Calculated properties

Q: What does DD-PBE0 on HSE06 geometries give for a N-on-B antisite defect in h-boron nitride (at the measured lattice, charge +1, spin 1/2, about D3h symmetry, nucleus: B with 3 N at 1.42 to 1.48 Å, 2.5 Å from the atom with the most spin, mean of 6 alike)?
A: The ¹¹B isotropic HFCC is -3.62 MHz, the dipolar hyperfine coupling T of ¹¹B (A∥ = a<sub>iso</sub> + 2T) is 0.81 MHz, the nuclear quadrupole coupling constant of ¹¹B is 3.45 MHz and the Voronoi spin population of the atom is 0.011 electrons.